[HISS] vacant O site near the boundary between non-crystalline SiO2 and non-crystalline InGaZnO4, in the amorphous InGaZnO4, 6.4 Å away from interface 1 (remark: one site in one model; shallow levels aren't counted; the defect moves or rebonds away from this site; a lower structure may be missing): stable charge q between the valence and conduction band edges of a-InGaZnO4 = 2 e